Calculated properties

Formula & Space group & Theory & Theoretical band gap [eV] \\
\hline
Rh5HgSn6 & P4/mmm & r²SCAN & 0.0 \\